First-principles data

1. Mg2IrCu3 [R-3m]: GGA-PBEsol G 55 GPa, modulus of elasticity 145 GPa
2. Ca3MgTe4 [Cmmm]: r2SCAN meta-GGA G 27 GPa, modulus of elasticity 66 GPa
3. MgZr2In5 [P4/mmm]: r2SCAN meta-GGA G 39 GPa, modulus of elasticity 100 GPa
4. Mg3Au2Sn [P4/mmm]: r2SCAN meta-GGA G 17 GPa, modulus of elasticity 48 GPa
5. Ga9As8N [P1]: r2SCAN meta-GGA G 50 GPa, modulus of elasticity 124 GPa
6. CaCrO3 [Pnma]: r2SCAN meta-GGA G 109 GPa, modulus of elasticity 276 GPa
7. ScO2 [C2/m]: r2SCAN meta-GGA G 95 GPa, modulus of elasticity 244 GPa
8. Ag2CuSbS4 [I-42m]: r2SCAN+rVV10 G 17 GPa, modulus of elasticity 46 GPa
9. AgAl31O48 [R3]: r2SCAN meta-GGA G 157 GPa, modulus of elasticity 390 GPa
10. InGeSe [R-3m]: r2SCAN meta-GGA G 16 GPa, modulus of elasticity 39 GPa
11. Ba2CuO2Br [R-3m]: r2SCAN+rVV10 G 15 GPa, modulus of elasticity 41 GPa
12. CaSnF6 [Fm-3m]: r2SCAN+rVV10 G 25 GPa, modulus of elasticity 67 GPa
13. olivine-type Ca2GeO4: r2SCAN+rVV10 G 48 GPa, modulus of elasticity 124 GPa
14. Ti3Mo2Si3 [P6_3/mcm]: r2SCAN+rVV10 G 91 GPa, modulus of elasticity 236 GPa
15. NaGeSbTe3 [P3m1]: r2SCAN meta-GGA G 21 GPa, modulus of elasticity 53 GPa
16. KCuZnTe2 [Pnma]: r2SCAN meta-GGA G 16 GPa, modulus of elasticity 41 GPa
17. CaPbTe2 [P4/mmm]: r2SCAN+rVV10 G 26 GPa, modulus of elasticity 64 GPa
18. CaNiAl2 [Cmcm]: r2SCAN meta-GGA G 47 GPa, modulus of elasticity 113 GPa
19. CaY4Zn5 [P4/mmm]: r2SCAN meta-GGA G 36 GPa, modulus of elasticity 90 GPa
20. eta-Mn3N2 [I4/mmm]: r2SCAN+U G 81 GPa, modulus of elasticity 201 GPa
21. Hf24VGe15 [Imm2]: GGA-PBEsol G 88 GPa, modulus of elasticity 219 GPa
22. BaTm2Te4 [Pnma]: r2SCAN meta-GGA G 24 GPa, modulus of elasticity 61 GPa
23. SrSe2O5 [P-1]: r2SCAN meta-GGA G 19 GPa, modulus of elasticity 49 GPa
24. SrHf15Si16 [Cm]: r2SCAN meta-GGA G 91 GPa, modulus of elasticity 227 GPa